Q: What does r2SCAN+rVV10 give for triclinic Ag₂AsPS₄ in P1, #1?
A: The distance to the convex hull is 108 meV/atom, the cohesive energy (E_coh) is 3.29 eV per atom and the crystallographic density Dx is 4.10 g/cc.

Q: What does DFT-HSE06 give for cubic Ba₂NbO₆Ta in Fm3̄m, #225?
A: The max abs(m) in Nb atomic spheres is 0.48 μ_B.

Q: What does r2SCAN shifted to the HSE06 gap give for RbTiSbO4 in P21/m?
A: The RI at 589 nm (vibration direction 12° from a) is 1.88, the index of refraction along b at a wavelength of 589 nm is 1.96 and the principal refractive index at 589 nm (axis inclined 11° to c) is 2.02.

Task: estimate the DFT-r2SCAN result for Zn4GaAl7 in P-3m1.
Answer: absorptive part of the interband relative permittivity at 3 eV 8.4 and absorptive part of the interband relative permittivity at 5 eV 1.4

Task: estimate the r2SCAN+rVV10 result for monoclinic HfPu₂S₆Tl₃ in C2/m, #12.
Answer: Fermi-level DOS including spin-orbit effects 0.51 per eV per atom

Task: estimate the DFT-r2SCAN result for MgGa2O4 in R3m.
Answer: volume 10.2 Å3/atom

Q: What does DFT-r2SCAN give for orthorhombic RhZn₂Zr in Pmmn, #59?
A: The absorptive part of the interband relative permittivity at 3 eV is 14 and the absorptive part of the interband relative permittivity at 5 eV is 12.

Task: estimate the r2SCAN+rVV10 shifted to the HSE06 gap result for rhombohedral Ag₃SSe₃V in R3m, #160.
Answer: refractive index extrapolated to infinite wavelength 2.56, high-frequency dielectric constant 6.55, refractive index at 589 nm 3.26, long-wavelength refractive-index anisotropy 0.006, birefringence at 589 nm 0.015 and photon energy hν at the 1 per micron onset of direct absorption 2.04 eV